Simulation summary

SevenNet-l3i5 (machine-learned potential) run on Pd5Pb7 in I4mm, at the lattice parameters of Pd5Sn7 finished: lowest q = 0 optical phonon frequency ν_opt (minus sign if imaginary) = 32.28 1/cm